Al4 P3 Sc1 Se3 in Pmm2, orthorhombic by evGW0@r2SCAN -> theoretical energy band gap 1.86 eV